{"compound": "dissociation of adsorbed H2O into adsorbed OH and H on CH2CHCH2-precovered Rh(211) (2.8 CH2CHCH2 per nm²)", "system": "surface cell area 1.07 nm²", "method": "harmonic transition-state theory on r2SCAN+rVV10//rev-vdW-DF2", "remark": "the same calculation in rev-vdW-DF2 missed its lab check on clean surfaces' barriers; the slab's lower magnetic state isn't used", "log10 of the forward rate coefficient in s⁻¹ at 200 °C": 6.0, "log10 of the forward rate coefficient in s⁻¹ at 300 °C": 7.1, "log10 of the forward rate coefficient in s⁻¹ at 400 °C": 7.9, "base-10 logarithm of the per-site reverse rate constant in s⁻¹ at 300 °C and unit coverages": 4.4}
{"compound": "the reaction Al(C2H5)Cl2* → AlCl2* + C2H5* on Al/Cu-terminated η2-CuAl(001) (axes b < c < a)", "method": "harmonic transition-state theory on RPBE//rev-vdW-DF2", "log10 of the forward rate coefficient in s⁻¹ at 200 °C": 4.9, "log10 of the forward rate coefficient in s⁻¹ at 300 °C": 6.2, "log10 of the forward rate coefficient in s⁻¹ at 400 °C": 7.1, "base-10 logarithm of the per-site reverse rate constant in s⁻¹ at 300 °C and unit coverages": 9.6, "log10 of the reaction probability per incident gas molecule at 300 °C": -1.3}
{"compound": "the reaction MoO2F2* → MoO2F* + F* on Mo(110) precovered with 14.3 Al per nm²", "system": "1.12 nm² cell", "method": "harmonic transition-state theory on optB88-vdW//rev-vdW-DF2", "remark": "the same calculation in rev-vdW-DF2 missed its lab check on clean surfaces' barriers; an adsorbed state may be short-lived; it may split as it lands; may be too fast, as any rise to the separated fragments isn't counted", "log10 of the forward rate coefficient in s⁻¹ at 200 °C": 12.6, "log10 of the forward rate coefficient in s⁻¹ at 300 °C": 12.6, "log10 of the forward rate coefficient in s⁻¹ at 400 °C": 12.6}
{"compound": "the reaction MoCl5* → MoCl4* + Cl* on Si-terminated tetragonal MoSi2(112) precovered with 3.2 N(CH3)2 per nm²", "system": "1.24 nm² cell", "method": "harmonic transition-state theory on RPBE//rev-vdW-DF2", "remark": "may be too fast, as any rise to the separated fragments isn't counted; the reactant is unbound in this method, so this means little", "log10 of the forward rate coefficient in s⁻¹ at 200 °C": 8.5, "log10 of the forward rate coefficient in s⁻¹ at 300 °C": 9.3, "log10 of the forward rate coefficient in s⁻¹ at 400 °C": 9.8}
{"compound": "the reaction cyclo[CH(SiH3)CHCHCHCH]* → cyclo[CH(SiH2)CHCHCHCH]* + H* on Si-terminated HfSi(210) (axes b < c < a)", "method": "harmonic transition-state theory on RPBE//rev-vdW-DF2", "remark": "the saddle has no imaginary mode on a rigid slab", "log10 of the forward rate coefficient in s⁻¹ at 200 °C": 7.5, "log10 of the forward rate coefficient in s⁻¹ at 300 °C": 8.3, "log10 of the forward rate coefficient in s⁻¹ at 400 °C": 8.9, "base-10 logarithm of the per-site reverse rate constant in s⁻¹ at 300 °C and unit coverages": 12.3, "log10 of the reaction probability per incident gas molecule at 300 °C": -5.3}
{"compound": "Ru(acac)3* ⟶ Ru(acac)2* + acac* over Ru(10-15) at a precoverage of 4.1 CH3 nm⁻²", "system": "1.69 nm² cell, acac: acetylacetonate", "method": "harmonic transition-state theory on RPBE//rev-vdW-DF2", "remark": "may be too fast, as any rise to the separated fragments isn't counted; the reactant is unbound in this method, so this means little", "log10 of the forward rate coefficient in s⁻¹ at 200 °C": 4.1, "log10 of the forward rate coefficient in s⁻¹ at 300 °C": 5.5, "log10 of the forward rate coefficient in s⁻¹ at 400 °C": 6.4}
{"compound": "dissociation of adsorbed Al(CH3)2Cl into adsorbed Al(CH3)2 and Cl on Al/Ir-terminated IrAl(110) at a preadsorbed Ir coverage of 15.6 nm⁻²", "system": "surface cell area 1.02 nm²", "method": "harmonic transition-state theory on r2SCAN+rVV10//rev-vdW-DF2", "remark": "the same calculation in rev-vdW-DF2 missed its lab check on clean surfaces' barriers; a bond is so stretched that an adsorbate may be little more than its pieces; an adsorbed state may be short-lived; it may split as it lands; the barrier may be far too high, as the path may not begin at the reactant's lowest pose; may be too fast, as any rise to the separated fragments isn't counted", "log10 of the forward rate coefficient in s⁻¹ at 200 °C": 6.2, "log10 of the forward rate coefficient in s⁻¹ at 300 °C": 7.4, "log10 of the forward rate coefficient in s⁻¹ at 400 °C": 8.2}
{"compound": "elementary step SiH(CH3)3* + * → SiH(CH3)2* + CH3* on Pt(111)", "method": "harmonic transition-state theory on optB88-vdW//rev-vdW-DF2", "remark": "the same calculation in rev-vdW-DF2 missed its lab check on barriers; it probably has a faster way to split", "log10 of the forward rate coefficient in s⁻¹ at 200 °C": 1.3, "log10 of the forward rate coefficient in s⁻¹ at 300 °C": 3.1, "log10 of the forward rate coefficient in s⁻¹ at 400 °C": 4.3, "base-10 logarithm of the per-site reverse rate constant in s⁻¹ at 300 °C and unit coverages": -4.8, "log10 of the reaction probability per incident gas molecule at 300 °C": -6.7}
{"compound": "the reaction Ni(CO)* → Ni* + CO* on Al/Ni-terminated NiAl(110) precovered with 4.3 Al(CH3) per nm²", "system": "0.94 nm² cell", "method": "harmonic transition-state theory on rev-vdW-DF2", "remark": "this method missed its lab check on clean surfaces' barriers; the barrier may be too high, as the path starts above the reactants' lowest state", "log10 of the forward rate coefficient in s⁻¹ at 200 °C": -6.8, "log10 of the forward rate coefficient in s⁻¹ at 300 °C": -3.3, "log10 of the forward rate coefficient in s⁻¹ at 400 °C": -0.9, "base-10 logarithm of the per-site reverse rate constant in s⁻¹ at 300 °C and unit coverages": 1.8}
{"compound": "dissociation of adsorbed SiH3N(CH3)2 into SiH2N(CH3)2* and H* on Si-terminated NbSi2(10-12) bearing 7.8 CH3 per nm²", "system": "surface cell area 1.53 nm²", "method": "harmonic transition-state theory on optB88-vdW//rev-vdW-DF2", "remark": "the same calculation in rev-vdW-DF2 missed its lab check on clean surfaces' barriers; the surface itself rearranges; may include a further rebuilding of the surface; getting through the layer probably has a higher barrier; may be too fast, as any rise to the separated fragments isn't counted", "log10 of the forward rate coefficient in s⁻¹ at 200 °C": 5.1, "log10 of the forward rate coefficient in s⁻¹ at 300 °C": 6.1, "log10 of the forward rate coefficient in s⁻¹ at 400 °C": 6.8, "base-10 logarithm of the reaction probability per incident gas molecule at 300 °C, if not blocked by the layer": -6.3}
{"compound": "formation of TiI3* and SiI* from TiI4* and Si* on the Si/Ti-terminated Ti5Si3 (0001) facet", "method": "harmonic transition-state theory on r2SCAN+rVV10//rev-vdW-DF2", "remark": "the same calculation in rev-vdW-DF2 missed its lab check on barriers; run without spin, with rev-vdW-DF2's change with spin added; the program warned about an electronic state; only an estimate, as no saddle converged", "log10 of the forward rate constant in s⁻¹ at 200 °C, per site at unit coverages": 5.9, "log10 of the forward rate constant in s⁻¹ at 300 °C, per site at unit coverages": 7.0, "log10 of the forward rate constant in s⁻¹ at 400 °C, per site at unit coverages": 7.8, "base-10 logarithm of the per-site reverse rate constant in s⁻¹ at 300 °C and unit coverages": -0.8}
{"compound": "the reaction CH2OH* → HCHO* + H* on Al-terminated Ni2Al3(10-11)", "method": "harmonic transition-state theory on r2SCAN+rVV10//rev-vdW-DF2", "remark": "the same calculation in rev-vdW-DF2 missed its lab check on barriers", "log10 of the forward rate coefficient in s⁻¹ at 200 °C": 6.7, "log10 of the forward rate coefficient in s⁻¹ at 300 °C": 7.8, "log10 of the forward rate coefficient in s⁻¹ at 400 °C": 8.6, "base-10 logarithm of the per-site reverse rate constant in s⁻¹ at 300 °C and unit coverages": -0.2}
{"compound": "elementary step CO* → C* + O* on RuAl(110) (Al/Ru-terminated)", "method": "harmonic transition-state theory on RPBE//rev-vdW-DF2", "log10 of the forward rate coefficient in s⁻¹ at 200 °C": -10.2, "log10 of the forward rate coefficient in s⁻¹ at 300 °C": -6.3, "log10 of the forward rate coefficient in s⁻¹ at 400 °C": -3.6, "base-10 logarithm of the per-site reverse rate constant in s⁻¹ at 300 °C and unit coverages": -1.7, "log10 of the reaction probability per incident gas molecule at 300 °C": -5.8}
{"compound": "dissociation of adsorbed Si3H8 into SiH3SiH2SiH2* and H* on Si-terminated TaSi2(10-12) bearing 3.9 N(CH3)2 per nm²", "system": "surface cell area 1.53 nm²", "method": "harmonic transition-state theory on optB88-vdW//rev-vdW-DF2", "remark": "the same calculation in rev-vdW-DF2 missed its lab check on clean surfaces' barriers; an adsorbed state may be short-lived; it may split as it lands; the surface itself rearranges; the layer rearranges into a higher form than its reference, and a lower one may exist", "log10 of the forward rate coefficient in s⁻¹ at 200 °C": 1.7, "log10 of the forward rate coefficient in s⁻¹ at 300 °C": 3.1, "log10 of the forward rate coefficient in s⁻¹ at 400 °C": 4.0}
{"compound": "reaction Ir(MeCp)(cod)* → Ir(cod)* + (MeCp)* on Ir(211) precovered with 1.1 (MeCp) per nm²", "system": "1.82 nm² cell, cod: 1,5-cyclooctadiene", "method": "harmonic transition-state theory on optB88-vdW//rev-vdW-DF2", "remark": "the same calculation in rev-vdW-DF2 missed its lab check on clean surfaces' barriers; an adsorbate's ring lies on the surface, and has nearly left its metal; may be too fast, as any rise to the separated fragments isn't counted", "log10 of the forward rate coefficient in s⁻¹ at 200 °C": 10.2, "log10 of the forward rate coefficient in s⁻¹ at 300 °C": 10.6, "log10 of the forward rate coefficient in s⁻¹ at 400 °C": 11.0}
{"compound": "reaction Al(N(CH3)2)2I* → Al(N(CH3)2)I* + N(CH3)2* on Al/Cu-terminated θ-CuAl2(101)", "method": "harmonic transition-state theory on RPBE//rev-vdW-DF2", "log10 of the forward rate coefficient in s⁻¹ at 200 °C": 8.8, "log10 of the forward rate coefficient in s⁻¹ at 300 °C": 9.7, "log10 of the forward rate coefficient in s⁻¹ at 400 °C": 10.4, "base-10 logarithm of the per-site reverse rate constant in s⁻¹ at 300 °C and unit coverages": 8.0, "log10 of the reaction probability per incident gas molecule at 300 °C": -3.2}
{"compound": "reaction ScCl3* + Si* → ScCl2* + SiCl* on Sc/Si-terminated ScSi(010) (axes c < a < b)", "method": "harmonic transition-state theory on rev-vdW-DF2", "remark": "this method missed its lab check on barriers; close to its periodic image, so may depend on the cell's size", "log10 of the forward rate constant in s⁻¹ at 200 °C, per site at unit coverages": -14.0, "log10 of the forward rate constant in s⁻¹ at 300 °C, per site at unit coverages": -9.3, "log10 of the forward rate constant in s⁻¹ at 400 °C, per site at unit coverages": -6.0}
{"compound": "Si3H8* → SiH3SiH2* + SiH3* step on Si-terminated CoSi2(111) already holding 3.6 CO* per nm²", "system": "surface cell area 1.12 nm²", "method": "harmonic transition-state theory on rev-vdW-DF2", "remark": "this method missed its lab check on clean surfaces' barriers", "log10 of the forward rate coefficient in s⁻¹ at 200 °C": 2.6, "log10 of the forward rate coefficient in s⁻¹ at 300 °C": 4.1, "log10 of the forward rate coefficient in s⁻¹ at 400 °C": 5.2, "base-10 logarithm of the reaction probability per incident gas molecule at 300 °C, if not blocked by the layer": -8.6}
{"compound": "CH2CHCH2(ad) → CH2CHCH(ad) + H(ad) on Al/Rh-terminated RhAl(110) precovered with Al(CH3) at 4.0 × 10¹⁴ cm⁻²", "system": "surface cell area 1.01 nm²", "method": "harmonic transition-state theory on optB88-vdW//rev-vdW-DF2", "remark": "the same calculation in rev-vdW-DF2 missed its lab check on clean surfaces' barriers", "log10 of the forward rate coefficient in s⁻¹ at 200 °C": 1.8, "log10 of the forward rate coefficient in s⁻¹ at 300 °C": 3.7, "log10 of the forward rate coefficient in s⁻¹ at 400 °C": 5.1, "base-10 logarithm of the per-site reverse rate constant in s⁻¹ at 300 °C and unit coverages": 8.0}
{"compound": "reaction Hf(Cp)* → Hf(cyclo[CCHCHCHCH])* + H* on Hf/N-terminated HfN(100)", "method": "harmonic transition-state theory on RPBE//rev-vdW-DF2", "log10 of the forward rate coefficient in s⁻¹ at 200 °C": -2.7, "log10 of the forward rate coefficient in s⁻¹ at 300 °C": -0.1, "log10 of the forward rate coefficient in s⁻¹ at 400 °C": 1.8, "base-10 logarithm of the per-site reverse rate constant in s⁻¹ at 300 °C and unit coverages": 0.5}
{"compound": "reaction Ni(tmeda)Cl2* → Ni(tmeda)Cl* + Cl* on Ni/Si-terminated NiSi(111) precovered with 2.6 N(CH3)2 per nm²", "system": "1.54 nm² cell, tmeda: tetramethylethylenediamine", "method": "harmonic transition-state theory on optB88-vdW//rev-vdW-DF2", "remark": "the same calculation in rev-vdW-DF2 missed its lab check on clean surfaces' barriers; an adsorbed state may be short-lived; the barrier may be too high, as the path starts above the reactants' lowest state; may be too fast, as any rise to the separated fragments isn't counted", "log10 of the forward rate coefficient in s⁻¹ at 200 °C": 6.6, "log10 of the forward rate coefficient in s⁻¹ at 300 °C": 7.7, "log10 of the forward rate coefficient in s⁻¹ at 400 °C": 8.4}
{"compound": "reaction Ru(CO)4* → Ru(CO)3* + CO* on Ru/Si-terminated CsCl-type RuSi(110) precovered with 6.2 CH3 per nm²", "system": "surface cell area 0.97 nm²", "method": "harmonic transition-state theory on RPBE//rev-vdW-DF2", "remark": "the surface itself rearranges; an adsorbed state may be short-lived; the layer rearranges into a higher form than its reference, and a lower one may exist; no saddle, as the path falls straight to the products; may be too fast, as any rise to the separated fragments isn't counted", "log10 of the forward rate coefficient in s⁻¹ at 200 °C": 13.0, "log10 of the forward rate coefficient in s⁻¹ at 300 °C": 13.1, "log10 of the forward rate coefficient in s⁻¹ at 400 °C": 13.1}
{"compound": "reaction cyclo[CH(SiI)CHCHCHCH]* → cyclo[CH(Si)CHCHCHCH]* + I* on Si-terminated C49-TiSi2(021) (axes a < c < b)", "method": "harmonic transition-state theory on RPBE//rev-vdW-DF2", "remark": "the barrier may be too low, as DFT didn't follow the whole path", "log10 of the forward rate coefficient in s⁻¹ at 200 °C": 6.9, "log10 of the forward rate coefficient in s⁻¹ at 300 °C": 7.9, "log10 of the forward rate coefficient in s⁻¹ at 400 °C": 8.6, "base-10 logarithm of the per-site reverse rate constant in s⁻¹ at 300 °C and unit coverages": 1.3}
{"compound": "Co(CH2CHCH2)(CO)3(ad) → Co(CH2CHCH)(CO)3(ad) + H(ad) on Co/Si-terminated CoSi(100) precovered with CO at 3.8 × 10¹⁴ cm⁻²", "system": "surface cell area 1.56 nm²", "method": "harmonic transition-state theory on rev-vdW-DF2", "remark": "this method missed its lab check on clean surfaces' barriers", "log10 of the forward rate coefficient in s⁻¹ at 200 °C": 1.9, "log10 of the forward rate coefficient in s⁻¹ at 300 °C": 3.8, "log10 of the forward rate coefficient in s⁻¹ at 400 °C": 5.1, "base-10 logarithm of the per-site reverse rate constant in s⁻¹ at 300 °C and unit coverages": 0.5, "base-10 logarithm of the reaction probability per incident gas molecule at 300 °C, if not blocked by the layer": 0.0}
{"compound": "surface reaction Ti(CH3CH(CH3)OH)(NH2)(ads) → Ti(NH2)(ads) + CH3CH(CH3)OH(ads) on TiN(100) with mixed N/Ti termination", "method": "harmonic transition-state theory on rev-vdW-DF2", "remark": "this method missed its lab check on barriers; only an estimate, as no saddle converged", "log10 of the forward rate coefficient in s⁻¹ at 200 °C": 7.4, "log10 of the forward rate coefficient in s⁻¹ at 300 °C": 8.3, "log10 of the forward rate coefficient in s⁻¹ at 400 °C": 8.9}
{"compound": "the reaction CH2C* → CHC* + H* on Al-terminated D023-ZrAl3(110)", "method": "harmonic transition-state theory on RPBE//rev-vdW-DF2", "log10 of the forward rate coefficient in s⁻¹ at 200 °C": 1.4, "log10 of the forward rate coefficient in s⁻¹ at 300 °C": 3.5, "log10 of the forward rate coefficient in s⁻¹ at 400 °C": 4.9, "base-10 logarithm of the per-site reverse rate constant in s⁻¹ at 300 °C and unit coverages": 7.6}
{"compound": "Al(C2H5)3* → Al(C2H5)2* + C2H5* on Al-terminated Al3Ti(110) with 5.0 C2H5 nm⁻² preadsorbed", "system": "surface cell area 1.4 nm²", "method": "harmonic transition-state theory on optB88-vdW//rev-vdW-DF2", "remark": "the same calculation in rev-vdW-DF2 missed its lab check on clean surfaces' barriers; it may split as it lands; the layer rearranges into a higher form than its reference, and a lower one may exist; may be too fast, as any rise to the separated fragments isn't counted; further bonds break past the saddle", "log10 of the forward rate coefficient in s⁻¹ at 200 °C": -7.5, "log10 of the forward rate coefficient in s⁻¹ at 300 °C": -4.7, "log10 of the forward rate coefficient in s⁻¹ at 400 °C": -2.7}
{"compound": "reaction of adsorbed Al(CH3)3 with adsorbed WOF4 to form adsorbed Al(CH3)3F and WOF3 on W(110)", "method": "harmonic transition-state theory on r2SCAN+rVV10//rev-vdW-DF2", "remark": "the same calculation in rev-vdW-DF2 missed its lab check on barriers; further bonds break past the saddle", "log10 of the forward rate constant in s⁻¹ at 200 °C, per site at unit coverages": 9.0, "log10 of the forward rate constant in s⁻¹ at 300 °C, per site at unit coverages": 9.7, "log10 of the forward rate constant in s⁻¹ at 400 °C, per site at unit coverages": 10.1}
{"compound": "the reaction Sc(Me-amd)3* → Sc(CH3NC(CH3)NCH2)(Me-amd)2* + H* on Al/Sc-terminated Al3Sc(111) precovered with 10.3 Sc per nm²", "system": "2.03 nm² cell, Me-amd: N,N'-dimethylacetamidinate", "method": "harmonic transition-state theory on optB88-vdW//rev-vdW-DF2", "remark": "the same calculation in rev-vdW-DF2 missed its lab check on clean surfaces' barriers; the surface itself rearranges; the barrier may be too high, as the path starts above the reactants' lowest state; may be too fast, as any rise to the separated fragments isn't counted", "log10 of the forward rate coefficient in s⁻¹ at 200 °C": 6.7, "log10 of the forward rate coefficient in s⁻¹ at 300 °C": 7.8, "log10 of the forward rate coefficient in s⁻¹ at 400 °C": 8.5}